orthorhombic hafnium diphosphide (HfP2) (#62), (210) slab, Hf-terminated, with 2 P beneath / r2SCAN / direction-averaged surface stress (tensile positive): 1.5 N/m
tetragonal Mo2TaB2(100) surface (#127), Mo-terminated, with B beneath / r2SCAN / direction-averaged surface stress (tensile positive): 3.1 N/m
trigonal Bi2Ca2Sr(10-11) surface (#164), Ca-terminated, with Bi beneath / r2SCAN+rVV10 / direction-averaged surface stress (tensile positive): 0.6 N/m
beta-Nb2C (P-31m), (10-11) surface, ending in Nb over Nb and C / r2SCAN / direction-averaged surface stress (tensile positive): 1.4 N/m
YAg2CuF8 (P-1), (110) surface, ending in F over F and 2 F / r2SCAN / direction-averaged surface stress (tensile positive): 0.7 N/m
cubic InNb6Sb(100) surface (#200), terminated by a half layer of Nb2Sb, with Nb beneath / r2SCAN / direction-averaged surface stress (tensile positive): 1.5 N/m
monoclinic SrP2(001) surface (#14), terminated by a half layer of Sr, with P beneath / r2SCAN / direction-averaged surface stress (tensile positive): 0.8 N/m
tetragonal Pt2YSi2(112) surface (#129), PtSi-terminated, with Y2Pt2Si2 beneath / r2SCAN / direction-averaged surface stress (tensile positive): 2.1 N/m
tetragonal V2AlO4(101) surface (#141), terminated by a half layer of V, with Al beneath / r2SCAN / direction-averaged surface stress (tensile positive): -1.1 N/m
monoclinic Sc5Se8(31-2) surface (#12), Se-terminated, with Se and Sc beneath / r2SCAN+rVV10 / direction-averaged surface stress (tensile positive): 0.3 N/m
orthorhombic NbTaB(001) surface (#63), NbTaB-terminated, with NbTaB beneath / r2SCAN / direction-averaged surface stress (tensile positive): 3.3 N/m
rhombohedral tetratin triphosphide (Sn4P3) (#166), (10-14) slab, Sn-terminated, with P beneath / r2SCAN / direction-averaged surface stress (tensile positive): 0.1 N/m
cubic MgYb2S4(110) surface (#227), terminated by a half layer of YbS2, with YbMgS2 beneath / r2SCAN / direction-averaged surface stress (tensile positive): 0.2 N/m
hexagonal cadmium selenide(21-30) surface, CdSe-terminated, with CdSe beneath / r2SCAN+rVV10 / direction-averaged surface stress (tensile positive): 0.2 N/m
monoclinic SnBiBS4(001) surface (#4), Bi-terminated, with S beneath / r2SCAN+rVV10 / direction-averaged surface stress (tensile positive): 0.0 N/m
ottemannite Sn2S3 (Pnma), (001) surface, ending in S over Sn / r2SCAN+rVV10 / direction-averaged surface stress (tensile positive): 0.2 N/m